Zn₃SSe₂ (Cmc2₁) / GLLB-SC / harmonic mean of the directional hole effective masses: 0.405 m_0
TiHfSn₂O₆ (Amm2), uniaxial strain ε = +2.4% along [001] / DFT-PBEsol / harmonic mean of the directional hole effective masses: 0.498 m_0 / total energy per atom referenced to zero strain: 2.406 meV atom⁻¹ / uniaxial stress (tension positive): 2.632 GPa
Hf2Zr2S3Se5 (P3m1), +2% biaxial strain in the (0001) plane / PBE+D3(BJ) / harmonic mean of the directional hole effective masses: 0.270 m_0 / total energy per atom referenced to zero strain: 8.036 meV atom⁻¹ / mean biaxial stress (tension positive): 2.732 GPa
rock-salt RbI (Fm3̄m), under 3 GPa pressure / DFT (r2SCAN) / harmonic mean of the directional hole effective masses: 0.923 m_0